First-principles data

## Hf₃NbO₈ (Cmmm), +4.5% uniaxial strain along [010]
r²SCAN+SOC results
DOS within ~0.4 eV of EF: 0.398 states/eV per atom

## MnFeCo₂₀Ni₂ (Amm2)
r²SCAN results
DOS within ~0.4 eV of EF: 0.763 states/eV per atom
spin polarisation of the electronic states near the Fermi level: -66.66 %
largest local magnetic moment (spin contribution): 3.379 Bohr magnetons

## Ti₃MoRh₂ (P3̄m1)
BEEF-vdW results
DOS within ~0.4 eV of EF: 0.583 states/eV per atom

## La₃Fe₂O₇ (I4/mmm)
r²SCAN-L results
DOS within ~0.4 eV of EF: 0.465 states/eV per atom
spin polarisation of the electronic states near the Fermi level: -55.59 %
largest local magnetic moment (spin contribution): 3.172 Bohr magnetons

## Co2Ni2AlSn (Pmc21), on the lattice of Co2Ni2SnSi
PBEsol results
DOS within ~0.4 eV of EF: 0.938 states/eV per atom
spin polarisation of the electronic states near the Fermi level: -38.99 %
largest local magnetic moment (spin contribution): 0.779 Bohr magnetons

## Ti₃W₃Al₂C₄ (P3m1), +1.6% uniaxial strain along [0001], other dimensions held
WC results
DOS within ~0.4 eV of EF: 0.400 states/eV per atom

## SrCa₂Cu₉ (R3̄m), -2% biaxial strain in the (0001) plane
EV93 results
DOS within ~0.4 eV of EF: 0.453 states/eV per atom

## Ti₂ZrTaW₄Si₄ (Amm2)
r²SCAN results
DOS within ~0.4 eV of EF: 0.663 states/eV per atom
G_VRH: 121.6 GPa
isotropic Young's modulus in the Voigt–Reuss–Hill (VRH) scheme: 308.9 GPa
Poisson's ratio from the Hill-averaged bulk and shear moduli: 0.270
longitudinal sound speed in the polycrystalline material: 5.908 km s⁻¹
transverse acoustic velocity vT in polycrystalline form: 3.319 km s⁻¹

## La3Ni2S6 (I4/mmm), -2.4% biaxial strain in the (001) plane
r²SCAN+rVV10+SOC results
DOS within ~0.4 eV of EF: 0.436 states/eV per atom
elastic strain energy: 15.18 meV atom⁻¹
avg. in-plane stress (+ = tension): -4.822 GPa

## Sc3Sb2Bi (P63/mmc)
r²SCAN results
DOS within ~0.4 eV of EF: 0.212 states/eV per atom

## Ni₂Fe₂Co₂Pd (Cm), R3m order with 0% unlike pairs
WC results
DOS within ~0.4 eV of EF: 1.080 states/eV per atom
spin polarisation of the electronic states near the Fermi level: -58.00 %
largest local magnetic moment (spin contribution): 2.673 Bohr magnetons

## Co₃Ir₃Al₅Ge (Cmm2)
r²SCAN results
DOS within ~0.4 eV of EF: 0.226 states/eV per atom
spin polarisation of the electronic states near the Fermi level: 42.65 %
largest local magnetic moment (spin contribution): 0.880 Bohr magnetons

## Ba3Nb2TiO9 (P-3m1), at 20 GPa
vdW-DF-cx results
DOS within ~0.4 eV of EF: 0.203 states/eV per atom

## VAgCd₂ (P4/mmm)
TM results
DOS within ~0.4 eV of EF: 0.566 states/eV per atom
largest local magnetic moment (spin contribution): 2.545 Bohr magnetons

## Nb₃AlN₂ (P6₃/mmc), -3% biaxial strain in the (0001) plane
PBEsol results
DOS within ~0.4 eV of EF: 0.600 states/eV per atom
elastic strain energy: 20.06 meV atom⁻¹
avg. in-plane stress (+ = tension): -1.346 GPa

## Ta₃Nb₂CrC₆ (P3m1), -3% uniaxial strain along [1-100]
r²SCAN results
DOS within ~0.4 eV of EF: 0.308 states/eV per atom
spin polarisation of the electronic states near the Fermi level: 1.41 %
largest local magnetic moment (spin contribution): 2.131 Bohr magnetons

## Ca2Ir2Al7Cd (P2/m)
PBEsol results
DOS within ~0.4 eV of EF: 0.366 states/eV per atom
G_VRH: 43.08 GPa
isotropic Young's modulus in the Voigt–Reuss–Hill (VRH) scheme: 110.0 GPa
Poisson's ratio from the Hill-averaged bulk and shear moduli: 0.277
longitudinal sound speed in the polycrystalline material: 5.008 km s⁻¹
transverse acoustic velocity vT in polycrystalline form: 2.782 km s⁻¹

## Fe₂Ni₉Cu (P4/mmm)
PBEsol+SOC results
DOS within ~0.4 eV of EF: 0.955 states/eV per atom
largest local magnetic moment (spin contribution): 2.762 Bohr magnetons
largest orbital moment magnitude on any atom: 0.053 Bohr magnetons

## GeIn₄STe₆ (P3̄m1)
rev-vdW-DF2 results
DOS within ~0.4 eV of EF: 0.391 states/eV per atom

## HfNb3O8 (R-3m), -2% biaxial strain in the (0001) plane
PBEsol results
DOS within ~0.4 eV of EF: 0.852 states/eV per atom
elastic strain energy: 5.839 meV atom⁻¹
avg. in-plane stress (+ = tension): -2.592 GPa

## Fe₂Mo (P6₃/mmc), +1.5% biaxial strain in the (11-20) plane
PBEsol results
remark: doubtful
DOS within ~0.4 eV of EF: 1.216 states/eV per atom
spin polarisation of the electronic states near the Fermi level: 10.14 %
largest local magnetic moment (spin contribution): 1.128 Bohr magnetons
elastic strain energy: 7.612 meV atom⁻¹
avg. in-plane stress (+ = tension): 7.065 GPa

## RuGe₄ (P3₁21)
HSE06 results
remark: doubtful: the average over energy may be far from the value at the Fermi level itself, and can even change the other way
DOS within ~0.4 eV of EF: 0.330 states/eV per atom

## Mn3FeCo2Ni6 (Pmm2), +2% biaxial strain in the (001) plane
HISS results
DOS within ~0.4 eV of EF: 0.333 states/eV per atom
spin polarisation of the electronic states near the Fermi level: -46.83 %
largest local magnetic moment (spin contribution): 3.933 Bohr magnetons

## NiGe₄ (P3₁21), +1% biaxial strain in the (0001) plane
PBEsol results
DOS within ~0.4 eV of EF: 0.377 states/eV per atom
elastic strain energy: 1.579 meV atom⁻¹
avg. in-plane stress (+ = tension): 1.763 GPa

## In₄SeS (R3̄m), at 4 GPa
AM05 results
DOS within ~0.4 eV of EF: 0.353 states/eV per atom

## UAg₂Si₂ (I4/mmm)
PBEsol results
DOS within ~0.4 eV of EF: 1.411 states/eV per atom
G_VRH: 50.12 GPa
isotropic Young's modulus in the Voigt–Reuss–Hill (VRH) scheme: 132.6 GPa
largest local magnetic moment (spin contribution): 2.115 Bohr magnetons
Poisson's ratio from the Hill-averaged bulk and shear moduli: 0.323
longitudinal sound speed in the polycrystalline material: 4.464 km s⁻¹

## manganese tetraboride (Immm), spins parallel
HSE06 results
DOS within ~0.4 eV of EF: 0.059 states/eV per atom
spin polarisation of the electronic states near the Fermi level: -16.96 %
largest local magnetic moment (spin contribution): 0.768 Bohr magnetons

## MgCu₄P₂ (P4₂/mnm)
PBEsol results
remark: doubtful
DOS within ~0.4 eV of EF: 0.146 states/eV per atom

## Y₅Ge₃ (P6₃/mcm), at 3 GPa
PBEsol results
DOS within ~0.4 eV of EF: 0.634 states/eV per atom

## TiCo₃ (R3̄m), on the lattice of WCo3
r²SCAN results
remark: doubtful
DOS within ~0.4 eV of EF: 0.876 states/eV per atom
spin polarisation of the electronic states near the Fermi level: -75.48 %
largest local magnetic moment (spin contribution): 1.398 Bohr magnetons

## VZrPt₂S₈ (P3m1)
rev-vdW-DF2 results
DOS within ~0.4 eV of EF: 0.309 states/eV per atom
spin polarisation of the electronic states near the Fermi level: 59.81 %
largest local magnetic moment (spin contribution): 1.204 Bohr magnetons

## CoNi₂Ag₃In₆ (Pm)
PBEsol results
DOS within ~0.4 eV of EF: 0.482 states/eV per atom